Computed values

amorphous SiO2 with 4.1 OH/nm², reaction O-H* + Ru(EtCp)2 → O-Ru(EtCp)* + EtCpH (Ru(EtCp)2 = bis(ethylcyclopentadienyl)ruthenium) at a full inhibitor layer of acetic acid (bound by AcOH + OH* → C2H3O2* + H2O; 3.4 per nm²), less one molecule per cell,, 1.45 nm² cell, gas at 10 Pa by transition-state theory on r²SCAN+rVV10 (remark: not checked against measurements; one patch of a glass that a learned potential made; the slab has a lower form; with estimated vibrations) => 250 °C desorption rate constant of the gaseous product, as log10(k/s⁻¹) 9.0